First-principles data

N on O's site next to interstitial F in bixbyite In2O3 (space group Ia-3) (charge -1, spin 1/2, about C1 symmetry, nucleus: In with 5 O at 2.11 to 2.24 Å and 1 N at 2.19 Å, 2.19 Å from the atom with the most spin) was studied in HSE06 hybrid DFT (remark: a lower, rearranged state exists; the isotropic part lacks core polarization), where its smallest-magnitude principal component of the indium-115 hyperfine interaction equals -151 MHz, its intermediate-magnitude principal value of the ¹¹⁵In hyperfine tensor equals -154 MHz and its largest-magnitude principal value of the ¹¹⁵In hyperfine tensor equals -160 MHz.

Within HSE06 hybrid DFT, a vacant Ga site paired with Ga-site Si (Va_{Ga}–Si_{Ga}) in monoclinic GaInO4Zn (space group #10) (Ga and Zn ordered in rows, charge -1, spin 1/2, about C1 symmetry, nucleus: In with 6 O at 2.09 to 2.29 Å, 4.83 Å from the atom with the most spin) (remark: this charge is never the stable one; the isotropic part lacks core polarization) is found to have a smallest-magnitude principal component of the indium-115 hyperfine interaction of -11.5 MHz, an intermediate-magnitude principal value of the ¹¹⁵In hyperfine tensor of -12.7 MHz and a largest-magnitude principal value of the ¹¹⁵In hyperfine tensor of -12.8 MHz.